## LiCu2Ge (Fm-3m)
r²SCAN results
ρ: 6.91 g/cm^3
E_coh: 3.48 eV per atom
DOS at EF: 0.226 per eV per atom